Simulation summary

[GGA-PBEsol] (110)-oriented CuSn4 surface in Ccce, 8.3 Å thick: electron work function = 4.1 eV
[r²SCAN] TiWAl6 in P4/mmm, Nb substituting for Ti, 1 in 4: DOS near EF (about ±0.4 eV) = 0.277 states/eV per atom